Calculated properties

PBEsol run on ordered Rb0.5K2.5P in P3m1, (11-20)-oriented surface, 11.3 Å film finished: valence band maximum below the vacuum level = 2.28 eV
EV93 run on BaMgBiH in P4/nmm, (100)-oriented surface, 9.4 Å film finished: valence band maximum below the vacuum level = 2.90 eV
HSE06 run on CsPbAs in R3m, (010)-oriented surface, 10.9 Å film finished: valence band maximum below the vacuum level = 3.23 eV
LDA run on Cd2OTe in I-42d, (110) surface, 8.2 Å film finished: valence band maximum below the vacuum level = 5.44 eV
LDA run on ScBi2SbSe6 in Cm, sheet, 1 layer (remark: doubtful) finished: valence band maximum below the vacuum level = 5.91 eV
HISS run on Mg2ZnN2 in C2/m, (100)-oriented surface, 4.6 Å film finished: valence band maximum below the vacuum level = 4.53 eV
PBEsol run on ordered MgSe0.5Te0.5 in P3m1, (11-20)-oriented surface, 6.6 Å film finished: valence band maximum below the vacuum level = 5.83 eV
PBEsol run on TiVC in I-4m2, (100)-oriented surface, 4.1 Å film finished: valence band maximum below the vacuum level = 3.78 eV
HSE06 run on AcGaF6 in R-3m, (11-20)-oriented surface, 3.6 Å film finished: valence band maximum below the vacuum level = 10.39 eV
vdW-DF3-opt1 run on scheelite-type HfGeO4, (101)-oriented surface, 13.2 Å film finished: valence band maximum below the vacuum level = 6.37 eV
HSE06 run on LuBiO3 in Pnma, (100) surface, 6.1 Å film finished: valence band maximum below the vacuum level = 6.02 eV
PBEsol run on CsCaSbCl6 in P312, (11-20)-oriented surface, 14.0 Å film finished: valence band maximum below the vacuum level = 6.70 eV
LDA run on HgTeCl in P-1, isolated sheet, 1 layer finished: valence band maximum below the vacuum level = 5.64 eV
HISS run on ScSe2, neutral missing Se atom (3-fold site) in a sheet, 36-atom cell finished: valence band maximum below the vacuum level = 6.79 eV
HSE06+D3(BJ) run on ZnIn2S4 in R3m, isolated sheet, 1 layer (remark: doubtful) finished: valence band maximum below the vacuum level = 4.07 eV
OFR2 run on TaAsO5 in P4/n, (100) surface, 10.0 Å film finished: valence band maximum below the vacuum level = 7.44 eV
PBEsol run on CaBiO2I in I4mm, (100) surface, 6.0 Å film finished: valence band maximum below the vacuum level = 4.10 eV
WC run on MoBiF6 in R-3, (10-10)-oriented surface, 4.9 Å film finished: valence band maximum below the vacuum level = 4.89 eV
rVV10 run on TlF, (010) surface slab, about 9 Å thick, with Cs for the outermost Tl finished: valence band maximum below the vacuum level = 4.43 eV
LDA run on NbSe2IBr in P-1, isolated sheet, 1 layer finished: valence band maximum below the vacuum level = 5.40 eV
PBEsol run on AgAlO2 in I-42d, (110)-oriented surface, 7.0 Å film finished: valence band maximum below the vacuum level = 6.04 eV
PBEsol run on NaAlP2Se6, isolated sheet finished: valence band maximum below the vacuum level = 6.15 eV
r2SCAN run on CdAl4As4Se in R3m, (11-20) surface, 4.0 Å film finished: valence band maximum below the vacuum level = 5.91 eV
LDA run on Sc2TiO5 in Cmcm, (001) surface, 20.0 Å film finished: valence band maximum below the vacuum level = 7.57 eV